compound; space group; functional; result
tetragonal FeCo2AuN; P4/mmm; r2SCAN; "shear modulus 85.4 GPa; Young's modulus 225 GPa; Poisson ratio 0.32; density 11.2 g/cm³; hydrostatic bulk modulus 205 GPa; universal anisotropy index 0.19"
orthorhombic Sc8Mg; Fmmm; r2SCAN; "nearest neighbours (Sc–Sc) 3.19 Å; nearest neighbours (Sc–Mg) 3.25 Å"